| formula | case | theory | remark | initial-state In 1s binding-energy shift (relative to its element's mean in the defect-free film) [eV] | initial-state In 1s binding-energy shift (relative to the same atom without the defect) [eV] |
|---|---|---|---|---|---|
| amorphous In-Zn-O with In:Zn = 5:1 | In atom (neighbours O at 2.07, 2.08, 2.35 and 2.41 Å; H at 1.81 Å; nearest metal In at 3.22 Å; 1.81 Å from the defect) at an O vacancy with one H 2.8 Å away (charge -1; as H on metal; the missing O was bonded to 2 In and 1 Zn; the metals nearest to the vacant site are In at 1.8 Å, Zn at 1.9 Å, In at 2.5 Å, Zn at 2.7 Å and In at 3.6 Å) | r²SCAN | not checked against measurements; a learned potential made the glass; it may ionize in a larger cell; metals trap two of the electrons, and in HSE06 such forms are almost never as stable as charge +1; without the cell's charged background, about 0.2 eV higher per unit of positive charge; with the core hole its sign may differ | 0.40 | 0.03 |
| amorphous In-Zn-O with In:Zn = 1:2 | In atom (bonded to 5 O; 3.60 Å from the defect) at interstitial H (charge -1; as H on metal; nearest metals Zn at 1.6 Å, In at 1.8 Å, Zn at 2.3 Å, Zn at 3.3 Å and In at 3.4 Å) | r²SCAN | not checked against measurements; a learned potential made the glass; usually not the lowest form at this charge; without the cell's charged background, about 0.2 eV higher per unit of positive charge; with the core hole its sign may differ | 0.01 | 0.08 |
| amorphous In-Ga-Zn oxide (In:Ga:Zn = 3:2:1) | In atom (with a share of the trapped electrons; neighbours O at 2.13, 2.21, 2.41 and 2.52 Å; nearest metal In at 2.87 Å; 5.37 Å from the defect) at interstitial H (charge -1; as a hydroxyl; nearest metals Ga at 2.3 Å, Zn at 2.6 Å, In at 2.7 Å, Ga at 2.7 Å and Ga at 3.0 Å) | r²SCAN | not checked against measurements; a learned potential made the glass; it may ionize in a larger cell; metals trap two of the electrons, and in HSE06 such forms are almost never as stable as charge +1; without the cell's charged background, about 0.2 eV higher per unit of positive charge; with the core hole its sign may differ | 0.42 | -0.16 |
| In-Ga-Zn oxide (amorphous, 2:1:2 metal atomic ratio) | In atom (with a share of the trapped electrons; neighbours O at 2.14, 2.15, 2.20 and 2.34 Å; nearest metal Ga at 2.69 Å; 1.87 Å from the defect) at an O vacancy with one H 3.2 Å away (charge -1; as H on metal; the missing O was bonded to 1 In, 1 Ga and 2 Zn; the metals nearest to the vacant site are Ga at 1.5 Å, In at 1.9 Å, Zn at 2.2 Å, In at 3.0 Å and In at 3.6 Å) | r²SCAN | not checked against measurements; a learned potential made the glass; metals trap two of the electrons, and in HSE06 such forms are almost never as stable as charge +1; without the cell's charged background, about 0.2 eV higher per unit of positive charge; with the core hole its sign may differ | 0.26 | 0.29 |
| amorphous In-Ga-Zn oxide (In:Ga:Zn = 1:4:1) | In atom (bonded to 5 O; 3.12 Å from the defect) at interstitial H (charge -1; as H on metal; nearest metals Ga at 1.6 Å, Ga at 2.1 Å, In at 3.1 Å, Ga at 3.3 Å and Ga at 3.4 Å) | r²SCAN | not checked against measurements; a learned potential made the glass; usually not the lowest form at this charge; includes a lasting rearrangement of the glass; without the cell's charged background, about 0.2 eV higher per unit of positive charge; with the core hole its sign may differ | 0.11 | -0.17 |
| amorphous In-Ga-O with In:Ga = 1:2 | In atom (bonded to 5 O; to 6 O without the defect; 3.81 Å from the defect) at an O vacancy (charge +2; the missing O was bonded to 1 In and 2 Ga; nearest metals Ga at 2.0 Å, Ga at 2.3 Å, In at 2.5 Å, Ga at 2.9 Å and Ga at 3.1 Å) | r²SCAN | not checked against measurements; a learned potential made the glass; without the cell's charged background, about 0.2 eV higher per unit of positive charge; with the core hole its sign may differ | 0.23 | 0.15 |
| amorphous In-Ga-Zn oxide (In:Ga:Zn = 10:1:1) | In atom (bonded to 5 O; to 6 O without the defect; 2.66 Å from the defect) at an O vacancy (charge +2; the missing O was bonded to 4 In; nearest metals In at 2.1 Å, In at 2.4 Å, In at 2.4 Å, In at 2.7 Å and In at 3.6 Å) | r²SCAN | not checked against measurements; a learned potential made the glass; without the cell's charged background, about 0.2 eV higher per unit of positive charge; with the core hole its sign may differ | 0.20 | 0.25 |
| amorphous In-Ga-O with In:Ga = 2:1 | In atom (with a share of the trapped electrons; neighbours O at 2.13, 2.19, 2.21 and 2.39 Å; nearest metal Ga at 2.86 Å; 1.9 Å from the defect) at an O vacancy (charge 0; the missing O was bonded to 2 In and 1 Ga; nearest metals Ga at 1.6 Å, In at 1.9 Å, In at 2.6 Å, Ga at 3.1 Å and In at 3.6 Å) | r²SCAN | not checked against measurements; a learned potential made the glass; with the core hole its sign may differ | 0.40 | 0.31 |